Formula & Symmetry & Theory & Density [g/cm³] & Mean distance to the nearest neighbour [Å] & Lattice constant a [Å] & Lattice constant c [Å] & Mean distance from the Sc site to its 8 nearest neighbours [Å] \\
\hline
tetragonal Y-Sc-Rh compound YSc$_{2}$Rh$_{3}$ & P4/mmm, no. 123 & r²SCAN & 7.645 & 2.810 & 3.270 & 9.903 & 2.793 \\